First-principles data

compound, system, theory, remark, result
gaseous SnH2(NMe2)2⁻, "doublet, anion of: bis(dimethylamido)dihydridotin", ωB97X-D3(BJ), the ion is at best metastable, largest H-Sn-N angle 170 degrees; N-Sn-N angle 88 degrees
gaseous SnH3(NEt2)⁻, "doublet, anion of: (diethylamido)trihydridotin", ωB97X-D3(BJ), the ion is at best metastable, largest H-Sn-N angle 166 degrees